First-principles data

trigonal SbNbS4 [P3m1, No. 156], using the SbVS4 cell parameters by PBE+D3(BJ) → average nearest-neighbor distance 2.537 Å, mean distance between the niobium site and the 6 closest atoms 2.491 Å